Simulation summary

With DD-RSH-CAM, we obtain for an interstitial magnesium atom in Ge₄SeS₃ (P1̄) (ordered phase of the alloy) (remark: the guest may have taken a host atom's site) a distance from the Mg atom to its nearest neighbour, S (charge 0) of 2.45 Å.